Calculated properties

compound & symmetry & system & method & remark & result \\
\hline
monoclinic C1 Hf4 N3 & C2/m, #12 & - & PET-OMAD-S (machine-learned potential) & - & volume 12 Å³/atom \\
(111)-oriented cubic Ag$_2$O surface & Pn-3m, #224 & 10.9 Å film & DFT (PBEsol) & - & mean distance to the nearest neighbour 2.040 Å; distance between the film's outermost nuclei 9.484 Å; shortest distance between two atoms 2.012 Å \\
Ge6Te5S & - & sheet & SevenNet-0 (machine-learned potential) & - & energy of formation -0.1 eV/atom \\
(100)-oriented tetragonal B2 C1 Ni2 Y1 surface & I4/mmm, #139 & 3.5 Å film & r2SCAN meta-GGA & - & density of states within about 0.2 eV of the Fermi level 0.500 states/eV per atom \\
1T-PtSe2 & P-3m1 & sheet, 3 layers & DFT-LDA & doubtful: it includes the strain energy of another functional's geometry & cleavage energy 0.5 J/m2 \\
(010)-oriented orthorhombic chromium tungsten boride CrWB$_2$ surface & Amm2, #38 & 4.5 Å film & DFT-LDA & doubtful & mean distance to the nearest neighbour 1.957 Å; distance between the film's outermost nuclei 2.921 Å; shortest distance between two atoms 1.738 Å \\
(11-20)-oriented hexagonal C1 Ge3 surface & P-6m2, #187 & 5.5 Å film & r2SCAN meta-GGA & doubtful & density of states within about 0.2 eV of the Fermi level 0.197 states/eV per atom \\
InSb & Pmmn & (010) surface, 11.7 Å film & DFT-LDA & - & surface energy 0.5 J/m2 \\
rhombohedral Li$_4$PtPdGa$_2$ intermetallic & R3m, #160 & germanium-on-gallium substitution ($\mathrm{Ge_{Ga}}$) (next to 4 Li, 1 Pd and 3 Pt), 1 in 8 & DFT (PBE) & - & lattice constant a 4.297 Å; lattice constant c 21.06 Å; mean distance from the doped site to its 8 nearest neighbours 2.603 Å; change in volume per atom -0.169 % \\
wurtzite CdTe & P63mc & (11-20) surface, 6.9 Å film & optB88-vdW & - & surface energy 0.3 J/m2 \\
HfTaSi2 & P4/mmm & neutral Si vacancy (next to 4 Hf and 2 Ta), 32-atom cell & optB88-vdW & - & density of states within about 0.4 eV of the Fermi level 0.466 states/eV per atom \\
tetragonal Bi1 In2 Sb1 & P4mm, #99 & neutral bismuth-on-indium antisite defect ($\mathrm{Bi_{In}}$), 32-atom cell, from the pure elements & PET-MAD-S 1.6 (machine-learned potential) & doubtful: it includes the strain energy of another functional's geometry & defect formation energy 0.5 eV \\
(10-11)-oriented CaAl2Si2-type BaCd$_2$As$_2$ surface & P-3m1, #164 & 10.4 Å film & DFT (PBEsol) & - & electron affinity 4.1 eV \\
WGeSi & - & (100) film, about 8 Å thick & r2SCAN meta-GGA & - & work function 4.9 eV \\
monoclinic vanadium tungsten silicide VW$_2$Si$_6$ & C2/m, #12 & - & DFT (PBE) & - & density of states within about 0.4 eV of the Fermi level 0.281 states/eV per atom \\
cubic Mo & Im-3m, #229 & - & r2SCAN meta-GGA & - & density of states within about 0.2 eV of the Fermi level 0.570 states/eV per atom; mean Fermi velocity 8.379 10⁵ m/s \\
alpha-LiGaO2 & R-3m & N substituting for O, 1 in 14 & mBJ & - & net spin moment of the cell 1 μB; largest spin moment on one atom 0.578 μB \\
Co3NiGeSi3 & R3 & neutral Ge vacancy, 32-atom cell, from the pure elements & SCAN & doubtful: it includes the strain energy of another functional's geometry & defect formation energy 0.9 eV \\
(11-20)-oriented trigonal gallium aluminum arsenide GaAlAs$_2$ surface & P3m1, #156 & 10.0 Å film & DFT (PBE) & doubtful: it includes the strain energy of another functional's geometry & surface energy 0.6 J/m2 \\
orthorhombic CuAl$_2$ intermetallic & Cmmm, #65 & (010) face, 11.6 Å film & revPBE+D3(BJ) & doubtful: it includes the strain energy of another functional's geometry & surface energy 2.0 J/m2 \\
monoclinic O7 Sc2 Si1 Ti1 & Cm, #8 & - & DFT-LDA & - & theoretical widest gap near the Fermi level 3.890 eV; theoretical gap between filled and empty levels 3.890 eV \\
(10-10)-oriented C14 Laves phase CaLi$_2$ surface & - & 5.3 Å film & r2SCAN meta-GGA & - & surface energy 0.5 J/m2 \\
rhombohedral Ag5 I1 O6 & R-3c, #167 & copper-on-silver substitution ($\mathrm{Cu_{Ag}}$) (9-fold site), 1 in 10 & DFT (PBEsol) & - & lattice constant a 5.804 Å; lattice constant c 33.01 Å; mean distance from the doped site to its 9 nearest neighbours 2.607 Å; change in volume per atom 0.536 % \\
tetragonal As1 Ba1 Cd1 F1 & P4/nmm, #129 & indium-on-cadmium substitution ($\mathrm{In_{Cd}}$), 1 in 8 & DFT-LDA & - & lattice constant a 4.391 Å; lattice constant c 9.072 Å; mean distance from the doped site to its 8 nearest neighbours 2.953 Å; change in volume per atom 0.756 % \\
trigonal Ge3 Si4 Sn1 & P3m1, #156 & neutral vacancy on the silicon sublattice ($\mathrm{V_{Si}}$) (next to 4 Si), 32-atom cell, from the pure elements & PET-MAD-S 1.6 (machine-learned potential) & - & defect formation energy 3.0 eV \\
hexagonal Au$_3$Ag$_3$Sn$_2$ intermetallic & P-6m2, #187 & bismuth-on-tin substitution ($\mathrm{Bi_{Sn}}$) (site 1 of 2), 25% Bi & r2SCAN meta-GGA & doubtful & density of states within about 0.4 eV of the Fermi level 0.260 states/eV per atom \\
Pb2ZrTiO6 & P4mm & neutral Li interstitial, 30-atom cell, from the pure elements & PET-OMat-S (machine-learned potential) & - & defect formation energy -0.5 eV \\
trigonal C2 Nb1 Si1 & P3m1, #156 & - & DFT (PBEsol) & - & density of states within about 0.4 eV of the Fermi level 0.366 states/eV per atom \\
lonsdaleite (C) & P6$_3$/mmc, #194 & (0001) face, 8.3 Å film, hydrogen-capped & DFT (PBEsol) & - & ionization energy 3.3 eV \\
cotunnite-type CaH$_2$ & - & neutral vacancy on the calcium sublattice ($\mathrm{V_{Ca}}$), 24-atom cell, Ca-rich & r2SCAN meta-GGA & - & defect formation energy 4.1 eV \\
hexagonal tantalum niobium tungsten carbide Ta$_3$NbW$_2$C$_6$ & P-62m, #189 & - & PET-OMat-S (machine-learned potential) & - & bulk modulus 306 GPa \\
monoclinic C1 Hf4 N2 Si1 & C2/m, #12 & neutral carbon self-interstitial ($\mathrm{C_{i}}$), 24-atom cell & DFT (PBE) & - & largest shift of a host atom 0.246 Å \\